CuPt₃Tb₄ [No. 6], Va_Cu⁰
functional: r2SCAN
remark: 4f moments left out
net moment change per monovacancy (ΔM_vac): 0.00 μ_B

YO [R-3m], neutral O vacancy
functional: r2SCAN
net moment change per monovacancy (ΔM_vac): 0.00 μ_B

Na2Cu2ThTe4 [C2/m], neutral Cu vacancy
functional: r2SCAN
net moment change per monovacancy (ΔM_vac): 0.00 μ_B

Ta₂SrLi₂O₇ [No. 139], Va_O⁰
functional: r2SCAN
net moment change per monovacancy (ΔM_vac): 0.00 μ_B